Simulation summary

At the r2SCAN ΔSCF on r2SCAN+rVV10 geometries level, a surface Al atom (bonded to 5 O, and to N of the adsorbate; 1.9 Å below the adsorbate-free surface's top heavy atom) beside intact adsorbed EtNH2 on a-Al2O3 with OH coverage of 7.2 nm⁻² (areal coverage of 0.90 per square nanometer) (remark: one small patch, and a learned potential made the glass; the surface is metastable, as it has a lower form; its calibration, in a metal, may not carry over) shows an EB(Al 2p3/2) (adsorbate-free surface E_vac = 0, calibrated to one experimental line) of 79.71 eV. At the r2SCAN ΔSCF on r2SCAN+rVV10 geometries level, a surface Al atom (bonded to 6 Al, and to Cl of the adsorbate; 0.3 Å above the adsorbate-free surface's top heavy atom) beside the adsorbed product of the step TaCl5 → TaCl4* + Cl* on pristine aluminum (111) substrate (areal coverage of 0.91 per square nanometer) (remark: its lab check passed, but had no case like this; the product may have lower forms) shows an Al 2p3/2 core-level binding energy relative to EF (calibrated against one experimental peak) of 73.04 eV, a XPS chemical shift of Al 2p3/2 from the substrate component of 0.39 eV, an Al 2p3/2 core-level shift excluding final-state screening, relative to the same line of the substrate of 0.29 eV and a final-state term of ΔEB(Al 2p3/2) relative to the substrate peak of 0.10 eV.